DD-PBE0 on HSE06 geometries predicts that iron replacing indium (FeIn) in bixbyite In₂O₃ (charge +1, spin 2, on the In site with 6 O at a mean 2.19 Å, about C2 symmetry, nucleus: Fe with 6 O at 1.87 to 2.15 Å, part of the defect and with the most spin) (remark: transition-metal guests' couplings missed their lab check; the orbital term is left out, and may be large) has an isotropic ⁵⁷Fe hyperfine coupling a of -14.8 MHz and an axial ⁵⁷Fe hyperfine coupling b (A∥ = a + 2b) of 2.59 MHz.